Simulation summary

| compound | space group | functional | result |
|---|---|---|---|
| L-SbOF | Pnma | r2SCAN+rVV10 | antimony electric field gradient (V_zz) -38.1 ×10²¹ V/m²; asymmetry parameter of the electric field gradient at Sb 0.16; magnitude of the Sb quadrupole coupling constant 501 MHz; highest zero-field quadrupole resonance frequency of the Sb nuclei 149 MHz; oxygen electric field gradient (V_zz) -7.14 ×10²¹ V/m²; asymmetry parameter of the electric field gradient at O 0.32 |
| CsU2O4F5 | No. 63 | r2SCAN | cesium electric field gradient (V_zz) 2.75 ×10²¹ V/m²; asymmetry parameter of the electric field gradient at Cs 0.18; magnitude of the Cs quadrupole coupling constant 0.228 MHz; highest zero-field quadrupole resonance frequency of the Cs nuclei 0.049 MHz |
| LaAgAl2Si | No. 44 | r2SCAN | lanthanum electric field gradient (V_zz) 3.99 ×10²¹ V/m²; asymmetry parameter of the electric field gradient at La 0.10; magnitude of the La quadrupole coupling constant 19.9 MHz; highest zero-field quadrupole resonance frequency of the La nuclei 4.26 MHz; silver electric field gradient (V_zz) -4.68 ×10²¹ V/m²; asymmetry parameter of the electric field gradient at Ag 0.20 |
| lithium hydrogen selenite (LiHSeO3) | No. 19 | r2SCAN | lithium electric field gradient (V_zz) 0.101 ×10²¹ V/m²; asymmetry parameter of the electric field gradient at Li 0.35; magnitude of the Li quadrupole coupling constant 0.097 MHz; highest zero-field quadrupole resonance frequency of the Li nuclei 0.050 MHz; hydrogen electric field gradient (V_zz) 2.48 ×10²¹ V/m²; asymmetry parameter of the electric field gradient at H 0.20 |
| spinel Dy2CdS4 | - | r2SCAN+rVV10 | cadmium electric field gradient (V_zz) 0.00 ×10²¹ V/m²; sulfur electric field gradient (V_zz) 5.78 ×10²¹ V/m²; asymmetry parameter of the electric field gradient at S 0.00; magnitude of the S quadrupole coupling constant 9.70 MHz; highest zero-field quadrupole resonance frequency of the S nuclei 4.85 MHz |
| Ba3Sr2Ca2 | No. 12 | r2SCAN | strontium electric field gradient (V_zz) -1.56 ×10²¹ V/m²; asymmetry parameter of the electric field gradient at Sr 0.39; magnitude of the Sr quadrupole coupling constant 11.5 MHz; highest zero-field quadrupole resonance frequency of the Sr nuclei 1.90 MHz; calcium electric field gradient (V_zz) 1.03 ×10²¹ V/m²; asymmetry parameter of the electric field gradient at Ca 0.08 |
| LaAg2In2 | No. 139 | r2SCAN | lanthanum electric field gradient (V_zz) 3.81 ×10²¹ V/m²; asymmetry parameter of the electric field gradient at La 0.00; magnitude of the La quadrupole coupling constant 19.0 MHz; highest zero-field quadrupole resonance frequency of the La nuclei 4.07 MHz; silver electric field gradient (V_zz) -0.73 ×10²¹ V/m²; asymmetry parameter of the electric field gradient at Ag 0.00 |
| CsCdPuCl6 | No. 74 | r2SCAN+U | cesium electric field gradient (V_zz) -3.69 ×10²¹ V/m²; asymmetry parameter of the electric field gradient at Cs 0.69; magnitude of the Cs quadrupole coupling constant 0.306 MHz; highest zero-field quadrupole resonance frequency of the Cs nuclei 0.062 MHz; cadmium electric field gradient (V_zz) -7.27 ×10²¹ V/m²; asymmetry parameter of the electric field gradient at Cd 0.06 |
| YCu4Al8Si | No. 139 | r2SCAN | yttrium electric field gradient (V_zz) 5.04 ×10²¹ V/m²; asymmetry parameter of the electric field gradient at Y 0.00; silicon electric field gradient (V_zz) -1.94 ×10²¹ V/m²; asymmetry parameter of the electric field gradient at Si 0.00 |
| Sc2Ir4AlSi3 | No. 115 | r2SCAN | scandium electric field gradient (V_zz) 1.93 ×10²¹ V/m²; asymmetry parameter of the electric field gradient at Sc 0.24; magnitude of the Sc quadrupole coupling constant 10.3 MHz; highest zero-field quadrupole resonance frequency of the Sc nuclei 2.19 MHz; aluminum electric field gradient (V_zz) -0.70 ×10²¹ V/m²; asymmetry parameter of the electric field gradient at Al 0.00 |
| Cs2CeF6 | No. 164 | r2SCAN | fluorine electric field gradient (V_zz) 2.14 ×10²¹ V/m²; asymmetry parameter of the electric field gradient at F 0.20 |
| Ca5Ag2 | No. 15 | r2SCAN | silver electric field gradient (V_zz) 3.53 ×10²¹ V/m²; asymmetry parameter of the electric field gradient at Ag 0.52 |
| Ta2Nb5Mo4 | No. 12 | r2SCAN | tantalum electric field gradient (V_zz) 3.95 ×10²¹ V/m²; asymmetry parameter of the electric field gradient at Ta 0.75; magnitude of the Ta quadrupole coupling constant 303 MHz; highest zero-field quadrupole resonance frequency of the Ta nuclei 60.9 MHz |
| H2Te2O3F4 | No. 43 | r2SCAN+rVV10 | hydrogen electric field gradient (V_zz) 3.23 ×10²¹ V/m²; asymmetry parameter of the electric field gradient at H 0.13; magnitude of the H quadrupole coupling constant 0.223 MHz; highest zero-field quadrupole resonance frequency of the H nuclei 0.174 MHz; tellurium electric field gradient (V_zz) -50.1 ×10²¹ V/m²; asymmetry parameter of the electric field gradient at Te 0.48 |
| Rh2Pt8Ag | No. 12 | r2SCAN | rhodium electric field gradient (V_zz) -1.45 ×10²¹ V/m²; asymmetry parameter of the electric field gradient at Rh 0.66; silver electric field gradient (V_zz) -0.40 ×10²¹ V/m²; asymmetry parameter of the electric field gradient at Ag 0.81 |
| HfFeSn | No. 63 | r2SCAN | tin electric field gradient (V_zz) 10.2 ×10²¹ V/m²; asymmetry parameter of the electric field gradient at Sn 0.92 |